Simulation summary

Sc2Cu2In (space group P4/mbm) by DFT (r2SCAN) -> resistivity times mean free path along worst axis 22.4 ×10⁻¹⁶ Ω m²
C$_8$H$_{16}$N$_4$S$_2$ (space group C2/c) by r²SCAN+rVV10 -> electron effective mass 9.30 m_e